Simulation summary

At the r2SCAN on HSE06 geometries level, an Os substitutional on Al in AlN (charge -1, spin 1, about C3v symmetry, nucleus: N with 4 Al at 1.88 to 1.90 Å, 3.61 Å from the atom with the most spin, mean of 3 alike) shows a ¹⁴N nuclear quadrupole coupling constant of -0.12 MHz and a Voronoi spin population of the atom of 0.012 electrons.

At the r2SCAN on HSE06 geometries level, F on N's site next to Zn on Ga's site in wurtzite GaN (space group P63mc) (charge 0, spin 1/2, about C1 symmetry, nucleus: N with 4 Ga at 1.94 to 1.96 Å, 1.96 Å from the atom with the most spin, the lower in isotropic coupling's size of 2 such) (remark: this charge is never the stable one) shows a ¹⁴N nuclear quadrupole coupling constant of -0.20 MHz and a Voronoi spin population of the atom of 0.060 electrons.